formula	symmetry	theory	formation energy per atom [eV atom⁻¹]
NZr$_6$	#162	PET-OMat-S (machine-learned potential)	-0.54